With DFT-r2SCAN, we obtain for Sn3InMg5 (P6_3/mcm, #193) a color coordinate L* of 90, a CIELAB a* of 1, a b* value of 0.00 and a C*_ab of 1.
Calculations on TlPdYb (P-62m, #189) with DFT-r2SCAN yield a color coordinate L* of 81, a CIELAB a* of 5, a b* value of 8 and a C*_ab of 9.
Calculations on PdPtTe3 (R-3) with r2SCAN+rVV10 yield a color coordinate L* of 79, a CIELAB a* of -3, a b* value of -2 and a C*_ab of 3.
Calculations on AlCo2Mg3La2 (Cm, #8) with DFT-r2SCAN yield a color coordinate L* of 77, a CIELAB a* of 0.00, a b* value of -1 and a C*_ab of 1.
With DFT-r2SCAN, we obtain for ZnRh5Ni2Y2 (P4/mbm, #127) a color coordinate L* of 83, a CIELAB a* of 2, a b* value of 6 and a C*_ab of 6.
Calculations on BiAuCa2 (P4/mmm, #123) with r2SCAN+rVV10 yield a color coordinate L* of 87, a CIELAB a* of -2, a b* value of 20 and a C*_ab of 20.
Calculations on Ir2MgSi (P4/mmm, #123) with DFT-r2SCAN yield a color coordinate L* of 74, a CIELAB a* of 0.00, a b* value of 5 and a C*_ab of 5.
With DFT-r2SCAN, we obtain for Sr2IrZn6 (P-3m1) a color coordinate L* of 82, a CIELAB a* of 0.00, a b* value of 2 and a C*_ab of 2.
Calculations on YLa3Ca3S8 (R-3m, #166) with r2SCAN+rVV10 yield a color coordinate L* of 39, a CIELAB a* of 5, a b* value of -7 and a C*_ab of 9.
Calculations on Os2ThB2 (Fddd, #70) with DFT-r2SCAN yield a color coordinate L* of 75, a CIELAB a* of 4, a b* value of 4 and a C*_ab of 6.
With DFT-r2SCAN, we obtain for Zn5Ir2Ca (Immm, #71) a color coordinate L* of 81, a CIELAB a* of -2, a b* value of 3 and a C*_ab of 3.
Calculations on La2Y4Sb3N2 (I4/mmm) with r2SCAN+rVV10 yield a color coordinate L* of 62, a CIELAB a* of 0.00, a b* value of 0.00 and a C*_ab of 0.00.
Calculations on ScBa2P2 (Ibam, #72) with r2SCAN+rVV10 yield a color coordinate L* of 55, a CIELAB a* of -1, a b* value of -9 and a C*_ab of 9.
Calculations on Bi5Au3Sb (P31m, #157) with r2SCAN+rVV10 yield a color coordinate L* of 93, a CIELAB a* of -1, a b* value of 0.00 and a C*_ab of 1.
Calculations on GaZn2SiAs4 (I-42m, #121) with DFT-r2SCAN yield a color coordinate L* of 55, a CIELAB a* of -3, a b* value of -12 and a C*_ab of 12.
Calculations on HgTl8S4 (R-3m, #166) with r2SCAN+rVV10 yield a color coordinate L* of 68, a CIELAB a* of 2, a b* value of 0.00 and a C*_ab of 2.
With DFT-r2SCAN, we obtain for FeMn2Ge (F-43m, #216) a color coordinate L* of 77, a CIELAB a* of 2, a b* value of 0.00 and a C*_ab of 2.
With r2SCAN+rVV10, we obtain for La4SiPSe2 (P2/m) a color coordinate L* of 58, a CIELAB a* of 1, a b* value of -6 and a C*_ab of 6.
Calculations on Rh4CaSr (F-43m, #216) with DFT-r2SCAN yield a color coordinate L* of 86, a CIELAB a* of -3, a b* value of 10 and a C*_ab of 10.
With DFT-r2SCAN, we obtain for Al2Pd8Hf (Immm, #71) a color coordinate L* of 78, a CIELAB a* of 4, a b* value of -1 and a C*_ab of 4.
Calculations on BaLa3Mn4O12 (Im-3m) with r2SCAN+U yield a color coordinate L* of 46, a CIELAB a* of 13, a b* value of 28 and a C*_ab of 31.
Calculations on GaMg2Sr2 (C2/c, #15) with DFT-r2SCAN yield a color coordinate L* of 83, a CIELAB a* of -1, a b* value of 2 and a C*_ab of 3.
With DFT-r2SCAN, we obtain for GaCo3Mg2 (P6_3/mmc, #194) a color coordinate L* of 78, a CIELAB a* of 2, a b* value of 0.00 and a C*_ab of 2.
With DFT-r2SCAN, we obtain for CrB-type CaSi (Cmcm, #63) a color coordinate L* of 69, a CIELAB a* of -5, a b* value of -3 and a C*_ab of 6.